Simulation summary

Task: estimate the r2SCAN meta-GGA result for a (010) slab of Al$_2$MnO$_8$W in #65 (9.7-Å-thick slab).
Answer: net magnetization 0.25 Bohr magnetons per atom

Task: estimate the r2SCAN meta-GGA result for CoCu$_3$Pt$_4$ in #1.
Answer: net magnetization 0.31 Bohr magnetons per atom

Q: What does r2SCAN meta-GGA give for BCrF$_6$In in #1?
A: The net magnetization is 0.44 Bohr magnetons per atom.

Task: estimate the SOGGA result for Cr$_5$Ir in #123.
Answer: net magnetization 0.10 Bohr magnetons per atom

Q: What does TASK give for KNaPuCl6 in Cm?
A: The net magnetization is 0.44 Bohr magnetons per atom.

Q: What does HISS give for the (001) surface of NpS2 in P4/nmm (22.4 Å film)?
A: The net magnetization is 1.29 Bohr magnetons per atom.

Q: What does PBEsol+SOC give for NdScGe in I4/mmm?
A: The net magnetization is 1.32 Bohr magnetons per atom.

Task: estimate the DFT (PBEsol) result for a (110) slab of AgCoTi$_4$ in #123 (8.3-Å-thick slab).
Answer: net magnetization 0.19 Bohr magnetons per atom

Task: estimate the r2SCAN meta-GGA result for Cr$_5$Fe$_3$Mn$_3$Si$_5$ in #160 (remark: doubtful).
Answer: net magnetization 0.06 Bohr magnetons per atom

Task: estimate the DFT-LDA result for AgInTi in #12.
Answer: net magnetization 0.10 Bohr magnetons per atom

Q: What does DFT-LDA give for a (110) slab of Co$_3$Ni$_2$Pt in #12 (9.7-Å-thick slab)?
A: The net magnetization is 1.17 Bohr magnetons per atom.

Q: What does DFT-LDA give for Cl$_4$CrI$_2$V in #12 (remark: not the ground state)?
A: The net magnetization is 0.50 Bohr magnetons per atom.

Q: What does DFT (PBEsol) give for a (10$\bar{1}$0) slab of Co$_2$IrTi$_3$ in #164 (11.0-Å-thick slab)?
A: The net magnetization is 0.12 Bohr magnetons per atom.

Q: What does WC give for the (101) surface of rutile VO2 in P42/mnm (9.5 Å film)?
A: The net magnetization is 0.33 Bohr magnetons per atom.

Task: estimate the HSE06 hybrid DFT result for CsCeS2 in R-3m.
Answer: net magnetization 0.25 Bohr magnetons per atom

Task: estimate the DFT-LDA result for a (110) slab of CoRh in #141 (9.0-Å-thick slab).
Answer: net magnetization 1.08 Bohr magnetons per atom

Task: estimate the TM result for ordered TiMo$_{0.5}$W$_{0.5}$Co$_3$Pt$_3$ in #121.
Answer: net magnetization 0.43 Bohr magnetons per atom

Task: estimate the DFT (PBEsol) result for a (100) slab of GaNi$_8$Pt$_2$ in #12 (12.3-Å-thick slab).
Answer: net magnetization 0.37 Bohr magnetons per atom

Task: estimate the DFT (PBEsol) result for Co$_2$FeNi$_2$Ru$_3$ in #42.
Answer: net magnetization 0.55 Bohr magnetons per atom

Task: estimate the HSE06 hybrid DFT result for a (100) slab of Cu$_2$MnNi in #119 (7.2-Å-thick slab).
Answer: net magnetization 1.25 Bohr magnetons per atom

Task: estimate the LDA (VWN) result for a sheet of ZnMoF6 in C2/m (2 layers).
Answer: net magnetization 0.25 Bohr magnetons per atom

Task: estimate the DFT (PBEsol) result for a (100) slab of CoS$_4$Ti$_2$ in #12 (5.5-Å-thick slab).
Answer: net magnetization 0.24 Bohr magnetons per atom

Q: What does PBEsol+SOC give for fluorite-type H$_2$Sm?
A: The net magnetization is 1.95 Bohr magnetons per atom.

Q: What does DFT (PBEsol) give for a (110) slab of Co$_3$Ga$_4$Mn in #123 (7.9-Å-thick slab)?
A: The net magnetization is 0.41 Bohr magnetons per atom.

Task: estimate the DFT (PBEsol) result for Co$_6$Pd in #166.
Answer: net magnetization 1.46 Bohr magnetons per atom

Q: What does HSE06 hybrid DFT give for a slab model of the (010) surface of Rh$_2$Ti (~12 Å thick, outermost Ti replaced by Mn)?
A: The net magnetization is 0.61 Bohr magnetons per atom.

Q: What does HSEsol give for a (110) slab of Co$_3$Fe$_5$NiPt in #99 (5.8-Å-thick slab)?
A: The net magnetization is 2.24 Bohr magnetons per atom.

Q: What does PBEsol+SOC give for Co3Zn in P4/mmm?
A: The net magnetization is 1.11 Bohr magnetons per atom.

Task: estimate the r2SCAN+SOC result for the (100) surface of Pt2Ni in I4/mmm (5.4 Å film).
Answer: net magnetization 0.52 Bohr magnetons per atom

Task: estimate the DFT (PBEsol) result for a (100) slab of Mn$_2$P$_2$Zr in #139 (3.8-Å-thick slab).
Answer: net magnetization 0.23 Bohr magnetons per atom

Task: estimate the r2SCAN meta-GGA result for a (110) film of ScAu (about 14 Å thick, with Mn for the outermost Sc).
Answer: net magnetization 0.77 Bohr magnetons per atom

Task: estimate the r2SCAN meta-GGA result for a (010) slab of FeGeMn in #59 (5.7-Å-thick slab).
Answer: net magnetization 2.14 Bohr magnetons per atom